{"formula": "SnPb3I8", "sg": "No. 10", "case": "isolated sheet, 2-layer slab", "xc": "r²SCAN+D3(BJ)", "electron affinity [eV]": 3.67}
{"formula": "tetragonal Cu2S(001)", "case": "d_slab = 13.0 Å", "xc": "PBEsol+D3(BJ)", "electron affinity [eV]": 3.74, "observed": "Cu2S (P21/c): electron affinity = 4.25 eV (p-type)"}
{"formula": "ordered Cd0.5Zn0.5O(100)", "sg": "No. 31", "case": "d_slab = 8.5 Å", "xc": "PBEsol", "electron affinity [eV]": 5.06}
{"formula": "Bi4Se3Te3", "sg": "P2/m", "case": "sheet, 1 layer", "xc": "LDA", "electron affinity [eV]": 4.94}
{"formula": "In6Se5S", "sg": "No. 8", "case": "isolated sheet, 2-layer slab", "xc": "RPBE", "remark": "doubtful", "electron affinity [eV]": 4.49}
{"formula": "AlSb(110)", "sg": "No. 216", "case": "d_slab = 6.6 Å", "xc": "PBE", "electron affinity [eV]": 4.66, "observed": "electron affinity = 3.65 eV (single crystal, (110) face, photoelectric threshold minus gap)"}
{"formula": "reidite (ZrSiO4)", "case": "(001) surface plane, d_slab = 7.8 Å", "xc": "PBE", "electron affinity [eV]": 3.44}
{"formula": "SnCaSr(010)", "sg": "No. 62", "case": "d_slab = 10.3 Å", "xc": "PBE", "electron affinity [eV]": 2.72}
{"formula": "zinc-blende MgSe", "sg": "F-43m", "case": "(110) surface, 8.4 Å film", "xc": "r²SCAN", "electron affinity [eV]": 3.10}
{"formula": "zircon-type LuPO4(110)", "sg": "No. 141", "case": "d_slab = 9.6 Å", "xc": "PBEsol", "electron affinity [eV]": 2.87}
{"formula": "Ga2InAs3(11-20)", "sg": "No. 156", "case": "d_slab = 6.2 Å", "xc": "optB88-vdW", "electron affinity [eV]": 4.66}
{"formula": "orthorhombic tridymite (SiO2)", "sg": "C2221", "case": "(110) surface, 13.2 Å film", "xc": "PBE+D3(BJ)", "electron affinity [eV]": 4.99, "observed": "SiO2 (amorphous): electron affinity = 0.9 eV (298 K)"}